Computed values

ordered Sc0.125Al0.875N in Cm, no. 8, Ca at the Al position (Ca_{Al}), an ordered alloy, on the 2a site with 4 N neighbours at a mean 1.91 Å; hybrid DFT (HSE06); shortest Ca–N bond length, q = +1: 2.16 angstrom; displacement of Ca from the lattice site in charge state +1: 0.11 angstrom; shortest Ca–N bond length, q = 0: 2.17 angstrom; displacement of Ca from the lattice site in charge state 0: 0.10 angstrom; shortest Ca–N bond length, q = -1: 2.19 angstrom; displacement of Ca from the lattice site in charge state -1: 0.02 angstrom